Calculations on the reaction Si-H + CH3OH → Si-OCH3 + H2 of one molecule with one Si-H bond in a-SiCN:H (39 at.% H, Si36N22C28H54) (at a 1.5 Å scissile bond chosen as representative, where the attacked silicon has 1 H, 1 N and 2 C ligands and the leaving hydrogen binds 1 Si) with r²SCAN+rVV10 (remark: not checked against measurements; the glass is a bond-switching model) yield a reactant complex energy with respect to the isolated molecule and the empty glass of -0.60 eV.
With r²SCAN on r²SCAN+rVV10 geometries, we obtain for the reaction Si-CH3 + H2S → Si-SH + CH4 of one molecule with one Si-CH3 bond in Si27C18O45H54 model of organosilicate glass (SiCOH) with a methyl-to-silicon ratio of 2:3 (one bond chosen as representative, 1.85 Å long, coordination 3 O + 1 C at the attacked Si and 3 H + 1 Si at the leaving C, angles to the bond at that C 108°, 112°, 113°) (remark: not checked against measurements; the glass is a bond-switching model) a reactant complex energy with respect to the isolated molecule and the empty glass of -0.04 eV.